Simulation summary

Calculations on Ga2InPSb2 in Imm2, orthorhombic (+1.6% uniaxial strain along [100]) with DFT (PBEsol) yield a distance from indium to the furthest atom in its first coordination sphere of 2.778 Å and an average lateral strain of -0.400 %.
Calculations on an ultrathin sheet of ReWS3Se with MACE-MPA-0 (machine-learned potential) yield an enthalpy of formation of -0.6 eV atom⁻¹.
Calculations on TiNbSi4 in C2/m, monoclinic (+1.5% biaxial strain in the (001) plane) with DFT (LDA) yield a mean atomic volume of 14 Å^3/atom.
With DFT (PBE), we obtain for CrZrMoN3 in P3m1, trigonal (on the lattice of HfZrCrN3) a magnetic moment per atom of 0.0 μB per atom.